| Formula | Space group | Theory | Remark | Result |
|---|---|---|---|---|
| Ni6SnAs | P4/mmm | DFT-PBEsol | - | intrinsic resistivity at 300 K 29.5 micro-ohm cm |
| orthorhombic BaCaZnBiAs | Cmc2₁, no. 36 | WC | doubtful: it includes the strain energy of another functional's geometry | ΔEf -0.85 eV per atom |